{"formula": "C on O's site with added H near the interface of amorphous SiO2 on amorphous InGaZnO4", "case": "1.7 Å into the amorphous InGaZnO4 from interface 1", "xc": "HSE", "remark": "one site in one model; a metastable level; the passivant doesn't stay bonded at the defect; includes a wider rearrangement of the stack; an unsure charge correction; this method missed its lab check", "(+4/+3) charge transition level above the a-InGaZnO4 VBM [eV]": 1.66}